Calculated properties

Within PBE, BiNbLi$_{2}$O$_{6}$ (R3, #146) (R3-ordered, unlike-pair fraction 40%) (remark: doubtful: it includes the strain energy of another functional's geometry) is found to have an energy relative to the R3 ordering with 70% unlike pairs of 72.33 meV per atom.
NbTaLi$_{2}$O$_{6}$ (R3, #146) (R3-ordered, unlike-pair fraction 40%) was studied in PBEsol (remark: doubtful: it includes the strain energy of another functional's geometry), where its energy relative to the R3 ordering with 70% unlike pairs equals 107.2 meV per atom.